Calculated properties

Compound	Space group	Functional	Hyperbolic bandwidth [eV]	Mean interband ε″ (800–2500 nm)
Ca3Ni2In3	C2/m, no. 12	r²SCAN	0.00	33
SrIrO3	R-3c, no. 167	r²SCAN	0.00	4.7
ZrAgAu2	Pmmn, no. 59	r²SCAN	0.00	29
Ba2Cu4Zn5	C2/m, no. 12	r²SCAN	0.00	50